Simulation summary

Ni5Ge3 (P63/mcm), neutral Ni vacancy (5-fold site), 32-atom cell
functional: DFT (PBEsol)
density of states within about 0.4 eV of the Fermi level: 0.428 states/eV per atom

monoclinic ordered PbHf$_{0.5}$Ti$_{0.5}$O$_{3}$ (Cm), neutral vacant Pb site (VPb) (site 1 of 2), 30-atom cell, from the pure elements
functional: SevenNet-l3i5 (machine-learned potential)
defect formation energy: 3.63 eV